First-principles data

Crystal & Symmetry & Theory & Shear modulus [GPa] & Tensile modulus [GPa] & Poisson ratio & D$_{calc}$ [g cm⁻³] & K [GPa] & Universal anisotropy index A^U \\
\hline
ZnCr2O(PO4)2 & Pnma & r2SCAN+U & 49.7 & 127 & 0.28 & 4.02 & 76.1 & 2.1 \\
ZrFeIrAl & F$\bar{4}$3m & r²SCAN & 117 & 296 & 0.26 & 10.3 & 206 & 0.01 \\
HoNiIn & P$\bar{6}$2m & r²SCAN & 31.1 & 84.2 & 0.35 & 9.56 & 96.1 & 1.8 \\
V$_3$CoNi$_4$ & I4/mmm & r²SCAN & 101 & 262 & 0.30 & 8.21 & 220 & 2.3 \\
Co$_2$Ni$_3$Cu & P4/mmm & r²SCAN & 87.0 & 230 & 0.32 & 9.24 & 211 & 2.8 \\
LaRh$_2$ZnSi & P4/nmm & r²SCAN & 52.2 & 139 & 0.33 & 8.14 & 136 & 0.15 \\
V$_5$Fe$_4$Zn & P4/mmm & r²SCAN & 93.3 & 223 & 0.20 & 6.85 & 122 & 0.15 \\
CaSc$_3$Pd$_4$ & P4/mmm & r²SCAN & 36.1 & 96.1 & 0.33 & 6.62 & 95.0 & 0.10 \\
SrRuVO$_6$ & P3 & r²SCAN & 43.7 & 115 & 0.31 & 4.64 & 94.2 & 1.3 \\
ZrTiSbP & P$\bar{3}$m1 & r²SCAN & 71.2 & 178 & 0.25 & 6.16 & 120 & 0.77 \\
Sc$_2$AuZn & P4/mmm & r²SCAN & 50.4 & 129 & 0.28 & 7.76 & 97.1 & 0.67 \\
HfTa$_5$ & Cmmm & r²SCAN & 58.8 & 159 & 0.35 & 16.1 & 178 & 0.35 \\
SrIrPtGa$_2$ & P4/nmm & r²SCAN & 37.9 & 102 & 0.35 & 10.5 & 113 & 0.12 \\
BaV(PO$_4$)$_2$ & C2/m & r2SCAN+U & 46.6 & 114 & 0.23 & 3.86 & 60.8 & 0.68 \\
Mg$_5$Au$_4$Sn & P4/mmm & r²SCAN & 20.8 & 57.2 & 0.38 & 9.12 & 76.1 & 1.0 \\
ScMn3Ge2 & P63/mmc & r²SCAN & 30.7 & 82.2 & 0.34 & 6.00 & 84.5 & 0.69 \\